the gas-phase dissociative ionization e⁻ + MoCl(CO)2 → Mo(CO)2⁺ + Cl + 2 e⁻
functional: CCSD(T)//ωB97X-D3(BJ)
remark: not checked against measurements; a large triples correction; a ground state's spin is unsure
thermochemical threshold energy at 0 K: 11.11 eV

CF$_{3}$CFC(O)CF$_{2}$CF$_{3}$⁺ (isomerized) + CF$_{3}$ + 2e⁻ channel in electron-impact ionization of gas-phase C$_{6}$F$_{12}$O, parent molecule: perfluoro(2-methyl-3-pentanone)
functional: ωB97M-V//ωB97X-D3(BJ)
thermochemical threshold energy at 0 K: 13.08 eV

the gas-phase dissociative ionization e⁻ + RhHCl2 → RhCl2 + H⁺ + 2 e⁻
functional: ωB97M-V//ωB97X-D3(BJ)
remark: not checked against measurements; a ground state's spin is unsure
thermochemical threshold energy at 0 K: 15.69 eV

process RuClBr$_{2}$(g) + e⁻ → RuBr$_{2}$(g) + Cl⁺(g) + 2e⁻
functional: CCSD(T)//ωB97X-D3(BJ)
remark: not checked against measurements
thermochemical threshold energy at 0 K: 15.37 eV

dissociative electron attachment to gas-phase CHI$_{2}$ yielding I⁻ and CHI
functional: ωB97M-V//ωB97X-D3(BJ)
remark: not checked against measurements; a ground state's spin is unsure
thermochemical threshold energy at 0 K: -0.52 eV

gas-phase dissociative ionization e⁻ + Ta(NtBu)F → Ta(NtBu) + F⁺ + 2 e⁻
functional: B2GP-PLYP-D3(BJ)//ωB97X-D3(BJ)
remark: not checked against measurements
thermochemical threshold energy at 0 K: 23.44 eV

process RuH$_{2}$Cl$_{2}$(g) + e⁻ → RuHCl$_{2}$(g) + H⁺(g) + 2e⁻
functional: PBE0-D3(BJ)//ωB97X-D3(BJ)
remark: not checked against measurements
thermochemical threshold energy at 0 K: 15.98 eV

gas-phase dissociative ionization e⁻ + B(vinyl)3 → B(vinyl)2 + C2H3⁺ + 2 e⁻
functional: CCSD(T)//ωB97X-D3(BJ)
remark: not checked against measurements
thermochemical threshold energy at 0 K: 13.33 eV

gas-phase dissociative ionization e⁻ + ZnCpCl → ZnCl + Cp⁺ + 2 e⁻
functional: B2GP-PLYP-D3(BJ)//ωB97X-D3(BJ)
remark: not checked against measurements
thermochemical threshold energy at 0 K: 11.11 eV

dissociative attachment of a free electron to WBr₃ (gas phase, products WBr₂⁻ and Br)
functional: ωB97M-V//ωB97X-D3(BJ)
remark: not checked against measurements; a ground state's spin is unsure
thermochemical threshold energy at 0 K: 1.72 eV

the gas-phase dissociative ionization e⁻ + HfF4(CO) → HfF3(CO)⁺ + F + 2 e⁻
functional: PBE0-D3(BJ)//ωB97X-D3(BJ)
remark: not checked against measurements
thermochemical threshold energy at 0 K: 13.64 eV

process SiH(NSi$_{2}$H$_{6}$)(g) + e⁻ → Si(NSi$_{2}$H$_{6}$)(g) + H⁺(g) + 2e⁻
functional: CCSD(T)//ωB97X-D3(BJ)
remark: not checked against measurements
thermochemical threshold energy at 0 K: 16.80 eV

gas-phase dissociative ionization e⁻ + Hf(NMe2)3(OMe) → Hf(NMe2)2(OMe) + NMe2⁺ + 2 e⁻
functional: B2GP-PLYP-D3(BJ)//ωB97X-D3(BJ)
remark: not checked against measurements; a ground state's spin is unsure; the ion is taken intact, though it has a lower isomer
thermochemical threshold energy at 0 K: 12.96 eV

the gas-phase dissociative ionization e⁻ + InH(OtBu) → InH⁺ + OtBu + 2 e⁻
functional: r2SCAN-D4//ωB97X-D3(BJ)
remark: not checked against measurements
thermochemical threshold energy at 0 K: 9.89 eV

reaction Ba(OH)$_{2}$(g) + e⁻ → Ba(OH)⁺(g) + OH⁻(g) + e⁻
functional: r2SCAN-D4//ωB97X-D3(BJ)
remark: not checked against measurements
thermochemical threshold energy at 0 K: 7.25 eV

the gas-phase dissociative ionization e⁻ + TiCl3(acac) → TiCl2(acac) + Cl⁺ + 2 e⁻, acac: acetylacetonato
functional: r2SCAN-D4//ωB97X-D3(BJ)
remark: not checked against measurements
thermochemical threshold energy at 0 K: 16.31 eV

gas-phase dissociative electron attachment e⁻ + MoCp(CO)2(NO) → MoCp(CO)(NO)⁻ + CO
functional: ωB97M-V//ωB97X-D3(BJ)
remark: not checked against measurements
thermochemical threshold energy at 0 K: 0.51 eV

dissociative electron attachment to gas-phase WO$_{2}$(OH) yielding O⁻ and WO(OH)
functional: ωB97M-V//ωB97X-D3(BJ)
remark: not checked against measurements
thermochemical threshold energy at 0 K: 5.64 eV

dissociative attachment of a free electron to IrCl(PF₃) (gas phase, products Ir(PF₃)⁻ and Cl)
functional: B2GP-PLYP-D3(BJ)//ωB97X-D3(BJ)
remark: not checked against measurements; includes a large, rough spin-orbit shift; a ground state's spin is unsure
thermochemical threshold energy at 0 K: 1.78 eV

the gas-phase dissociative electron attachment e⁻ + InFBr2 → InBr2 + F⁻
functional: CCSD(T)//ωB97X-D3(BJ)
remark: not checked against measurements
thermochemical threshold energy at 0 K: 1.18 eV

gas-phase dissociative electron attachment e⁻ + StBu → (CH3)2CS + CH3⁻, parent molecule: tert-butanethiyl radical
functional: B2GP-PLYP-D3(BJ)//ωB97X-D3(BJ)
remark: not checked against measurements
thermochemical threshold energy at 0 K: 1.34 eV

the gas-phase dissociative ionization e⁻ + SnCl2(OEt) → SnCl(OEt)⁺ + Cl + 2 e⁻
functional: r2SCAN-D4//ωB97X-D3(BJ)
remark: not checked against measurements
thermochemical threshold energy at 0 K: 11.03 eV

the gas-phase ion-pair formation e⁻ + n-C3F7I → CF3CFCF2I⁺ (rearranged) + F⁻ + e⁻, parent molecule: heptafluoro-1-iodopropane
functional: B2GP-PLYP-D3(BJ)//ωB97X-D3(BJ)
remark: not checked against measurements
thermochemical threshold energy at 0 K: 9.79 eV

the gas-phase dissociative ionization e⁻ + Ir(CO)(NH3) → Ir(CO)⁺ + NH3 + 2 e⁻
functional: B2GP-PLYP-D3(BJ)//ωB97X-D3(BJ)
remark: not checked against measurements
thermochemical threshold energy at 0 K: 10.59 eV

gas-phase dissociative ionization e⁻ + TiCl2(NMe2) → TiCl2 + NMe2⁺ + 2 e⁻
functional: ωB97M-V//ωB97X-D3(BJ)
remark: not checked against measurements; unsure, as CCSD(T) disagrees; a ground state's spin is unsure; the ion is taken intact, though it has a lower isomer
thermochemical threshold energy at 0 K: 12.17 eV

gas-phase dissociative electron attachment e⁻ + SiH3(NHtBu) → SiH3 + NHtBu⁻
functional: ωB97M-V//ωB97X-D3(BJ)
remark: not checked against measurements
thermochemical threshold energy at 0 K: 3.42 eV

Cu⁺ + CO + 2e⁻ product channel in the electron ionization of gas-phase Cu(CO)
functional: PBE0-D3(BJ)//ωB97X-D3(BJ)
remark: not checked against measurements
thermochemical threshold energy at 0 K: 8.53 eV

gas-phase dissociative electron attachment e⁻ + Ti(NMe2)(OH)3 → Ti(OH)3 + NMe2⁻
functional: r2SCAN-D4//ωB97X-D3(BJ)
remark: not checked against measurements
thermochemical threshold energy at 0 K: 2.68 eV

the gas-phase dissociative electron attachment e⁻ + TaOI → TaO + I⁻
functional: r2SCAN-D4//ωB97X-D3(BJ)
remark: not checked against measurements; a ground state's spin is unsure
thermochemical threshold energy at 0 K: 0.22 eV

the gas-phase dissociative electron attachment e⁻ + Si(NEt2)(OMe)2 → Si(OMe)2 + NEt2⁻
functional: PBE0-D3(BJ)//ωB97X-D3(BJ)
remark: not checked against measurements
thermochemical threshold energy at 0 K: 1.35 eV

dissociative electron attachment to gas-phase CHFI yielding F⁻ and CHI
functional: ωB97M-V//ωB97X-D3(BJ)
remark: not checked against measurements; a ground state's spin is unsure
thermochemical threshold energy at 0 K: 1.51 eV

the gas-phase dissociative ionization e⁻ + CrCl3 → CrCl2⁺ + Cl + 2 e⁻
functional: CCSD(T)//ωB97X-D3(BJ)
remark: not checked against measurements; some of this molecule's thresholds have a large triples correction
thermochemical threshold energy at 0 K: 12.58 eV